Ge₃Ti₄V in I4/mcm, (101) facet, thickness t = 6.6 Å
functional: DFT-LDA
remark: doubtful: it includes the strain energy of another functional's geometry
surface energy γ: 2.2 J m-2

HfRuSi in Pnma, (010) facet, thickness t = 8.1 Å
functional: HSEsol
remark: doubtful: it includes the strain energy of another functional's geometry
surface energy γ: 3.0 J m-2